r2SCAN+rVV10 predicts that a Cl atom (in Cl2MoO2; bonded to Mo; one of 2 alike) of reacted MoO2Cl2 (turned into BrCl2MoO2 (with Br from the slab, on Si)) on Br-terminated Si(100)-(2×1) (one Br per dimer atom) (coverage 0.85 per nm²) (remark: other products may be lower) has a bond length Cl-Mo of 2.30 Å and a height above the adsorbate-free surface's top heavy atom of 2.2 Å.